Simulation summary

According to strained cells' stresses (r²SCAN+rVV10), Sr2AuBi [Fm-3m] (temperature: 600, bands: hse06, carriers: electrons, doping: 19) has a longitudinal modulus M passed to AMSET of 71 GPa.
At the strained cells' stresses (r²SCAN) level, CaPo [P63/mmc] (temperature: 900, bands: hse06, carriers: electrons, doping: 19) shows a longitudinal modulus M passed to AMSET of 65 GPa.
According to strained cells' stresses (r²SCAN), Cu3Hg2Ga3Ge4Te16 [P-4] (temperature: 600, bands: hse06, carriers: electrons, doping: 19) has a longitudinal modulus M passed to AMSET of 55 GPa.
According to strained cells' stresses (r²SCAN), GaGeO2N [C2/m] (temperature: 300, bands: hse06, carriers: electrons, doping: 19) has a longitudinal modulus M passed to AMSET of 330 GPa.
At the strained cells' stresses (r²SCAN) level, Ra2YBiO6 [Fm-3m] (temperature: 900, bands: hse06, carriers: electrons, doping: 19) shows a longitudinal modulus M passed to AMSET of 227 GPa.
At the strained cells' stresses (r²SCAN+rVV10) level, Na2InAlSn4 [Cc] (temperature: 900, bands: hse06, carriers: electrons, doping: 19) shows a longitudinal modulus M passed to AMSET of 69 GPa.
At the strained cells' stresses (r²SCAN) level, Ba4ZnGa12Ge4P6 [I-43m] (temperature: 600, bands: hse06, carriers: electrons, doping: 19) shows a longitudinal modulus M passed to AMSET of 110 GPa.
At the strained cells' stresses (r²SCAN) level, ScInO3 [R-3] shows a longitudinal modulus M passed to AMSET of 286 GPa.
According to strained cells' stresses (r²SCAN), In4S3 [C2/m] (temperature: 900, bands: hse06, carriers: holes, doping: 19) has a longitudinal modulus M passed to AMSET of 21 GPa.
At the strained cells' stresses (r²SCAN+rVV10) level, TmTh2Pt2AgSn3 [P3m1] (temperature: 300, carriers: holes, doping: 19) shows a longitudinal modulus M passed to AMSET of 166 GPa.
According to strained cells' stresses (r²SCAN+rVV10), Se8S [P2/c] (temperature: 600, bands: hse06, carriers: holes, doping: 19) has a longitudinal modulus M passed to AMSET of 30 GPa.
At the strained cells' stresses (r²SCAN+rVV10) level, vysotskite (PdS) [P42/m] (temperature: 600, bands: hse06, carriers: electrons, doping: 19) shows a longitudinal modulus M passed to AMSET of 177 GPa.
According to strained cells' stresses (r²SCAN+rVV10), monoclinic GaTe [C2/m] has a longitudinal modulus M passed to AMSET of 44 GPa.
At the strained cells' stresses (r²SCAN+rVV10) level, KGeSb [R-3m] shows a longitudinal modulus M passed to AMSET of 59 GPa.
At the strained cells' stresses (r²SCAN) level, MgCd2ZnSb4 [Pc] (temperature: 600, bands: hse06, carriers: holes, doping: 19) shows a longitudinal modulus M passed to AMSET of 78 GPa.
At the strained cells' stresses (r²SCAN+rVV10) level, Zn2AuInTe4 [Pc] (temperature: 300, bands: hse06, carriers: electrons, doping: 19) shows a longitudinal modulus M passed to AMSET of 78 GPa.